[optB88-vdW] TaW2SnS8 in P3m1, #156, neutral Ta(W) center (site 2 of 2), 36-atom supercell, elemental reference states (remark: doubtful: it includes the strain energy of another functional's geometry): formation energy = -1.05 eV
[BLYP] MoCoPt14 in P4/mmm, neutral Mo-on-Pt antisite (site 5 of 5), 32-atom cell, from the pure elements (remark: doubtful: it includes the strain energy of another functional's geometry): formation energy = -0.93 eV
[SevenNet-l3i5 (machine-learned potential)] BaPtBiO6 in P312, #149, neutral Pt(i) center, 27-atom supercell, elemental reference states: formation energy = -0.62 eV
[LDA] Zr3N2 in Immm, neutral Zr vacancy (site 1 of 2), 35-atom cell, Zr-rich (remark: doubtful: it includes the strain energy of another functional's geometry): formation energy = 4.53 eV
[r2SCAN] LuCu2O4 in I41/a, #88, neutral Va(Cu) center, 28-atom supercell, elemental reference states: formation energy = 2.81 eV
[r2SCAN+D3(BJ)-ATM] VTaO4 in P2/c, neutral O vacancy (next to 1 Ta and 2 V), 24-atom cell, from the pure elements (remark: doubtful: it includes the strain energy of another functional's geometry): formation energy = 6.46 eV
[LDA] SrCaPt in F-43m, #216, neutral Sr(Ca) center, 48-atom supercell, elemental reference states (remark: doubtful: it includes the strain energy of another functional's geometry): formation energy = -0.03 eV
[HSE06+D3(BJ)] Hf3S3Se2Te in P3m1, #156, neutral Se(Te) center, 36-atom supercell, elemental reference states (remark: doubtful: it includes the strain energy of another functional's geometry): formation energy = -0.82 eV
[vdW-DF2] SrCa3Au4 in P4/mmm, neutral H interstitial, 32-atom cell, from the pure elements (remark: doubtful: it includes the strain energy of another functional's geometry): formation energy = 0.15 eV
[PBEsol] K3AuSn4 in Pmmn, neutral Sn vacancy (site 2 of 2), 32-atom cell, from the pure elements: formation energy = 1.55 eV
[rev-vdW-DF2] Ta4NbMo3 in Pmmm, neutral Nb-on-Ta antisite (next to 6 Mo, 2 Nb and 6 Ta), 32-atom cell, from the pure elements (remark: doubtful: it includes the strain energy of another functional's geometry): formation energy = 0.09 eV
[r2SCAN] Nb2GaN in P63/mmc, neutral Nb-on-Ga antisite, 32-atom cell, from the pure elements (remark: doubtful: it relaxed to a cell whose proportions differ from the given one's by over 8%): formation energy = 1.20 eV
[PET-OMat-S (machine-learned potential)] caesium nickel bromide in P63/mmc, #194, neutral H(i) center, 30-atom supercell, elemental reference states: formation energy = 0.66 eV
[HSE06] YWO4 in Cmmm, neutral W-on-Y antisite, 24-atom cell, from the pure elements (remark: doubtful: it includes the strain energy of another functional's geometry): formation energy = 6.40 eV
[LDA] scandium sesquitelluride in C2/m, #12, neutral Va(Te) center (site 2 of 2), Te-rich case, periodic cell with 30 atoms (remark: doubtful: it includes the strain energy of another functional's geometry): formation energy = 3.16 eV
[r2SCAN+D4] Cd3ZnSSe3 in Pm, neutral Se vacancy (site 3 of 3), 32-atom cell, from the pure elements (remark: doubtful: it includes the strain energy of another functional's geometry): formation energy = 2.60 eV
[HSE06] ordered In0.875Ga0.125P0.5As0.5 in Pmm2, #25, neutral O(i) center, 32-atom supercell, elemental reference states (remark: doubtful: it includes the strain energy of another functional's geometry): formation energy = -1.21 eV
[N12] TaSn2SSe5 in Cm, #8, neutral Va(Se) center (site 3 of 5), 27-atom supercell, elemental reference states (remark: doubtful: it includes the strain energy of another functional's geometry): formation energy = 0.98 eV
[MACE-MPA-0 (machine-learned potential)] face-centered cubic elemental rhodium, neutral He(i) center, 27-atom supercell, elemental reference states: formation energy = 0.43 eV
[r2SCAN] LaNiRuGe2 in I-4m2, neutral Ge-on-Ru antisite, 25-atom cell, from the pure elements: formation energy = 1.09 eV
[MACE-MPA-0 (machine-learned potential)] Hf4BC3 in Pm-3m, #221, neutral C(i) center, 32-atom supercell, elemental reference states: formation energy = 0.54 eV
[MACE-MPA-0 (machine-learned potential)] Nb6NiCu in I4/mmm, #139, neutral Va(Ni) center, 32-atom supercell, elemental reference states: formation energy = 2.19 eV
[r2SCAN] YNi2In in P63/mmc, #194, neutral Ni(In) center, 32-atom supercell, elemental reference states: formation energy = 1.06 eV
[PBEsol] PtAuAl4 in P4/mmm, #123, neutral Va(Al) center, 24-atom supercell, elemental reference states: formation energy = 2.04 eV
[r2SCAN] LaScZn4 in F-43m, #216, neutral Va(Zn) center, 24-atom supercell, elemental reference states: formation energy = 1.42 eV
[r2SCAN+SOC] Sr7Au3 in P63mc, #186, neutral Va(Sr) center (site 2 of 3), Sr-rich case, periodic cell with 40 atoms (remark: doubtful: it includes the strain energy of another functional's geometry): formation energy = 1.69 eV
[HSE06] MgNbRuAl in F-43m, neutral Ru-on-Al antisite, 32-atom cell, from the pure elements (remark: doubtful: it includes the strain energy of another functional's geometry): formation energy = 3.14 eV
[SevenNet-0 (machine-learned potential)] HfTiGe in P4/nmm, #129, neutral Va(Ge) center, 24-atom supercell, elemental reference states: formation energy = 3.53 eV
[r2SCAN] Hg6SeTe5 in P2, #3, neutral Va(Te) center (site 1 of 3), 24-atom supercell, elemental reference states: formation energy = 1.06 eV
[PBEsol] Ti6TaAlC4 in P-6m2, #187, neutral H(i) center, 48-atom supercell, elemental reference states: formation energy = -0.78 eV
[PBEsol] YZnGa2 in P4/mmm, #123, neutral Zn(Y) center, 32-atom supercell, elemental reference states: formation energy = 3.22 eV
[HSE06] In7N2P2Sb3 in R3m, #160, neutral Va(In) center (site 1 of 7), 42-atom supercell, elemental reference states (remark: doubtful: it includes the strain energy of another functional's geometry): formation energy = 0.45 eV